Calculated properties

crystal	space group	functional	nearest neighbours (B–H) [Å]	nearest neighbours (Cd–H) [Å]
cadmium borohydride (Cd(BH4)2)	P42nm, #102	r2SCAN	1.20	2.06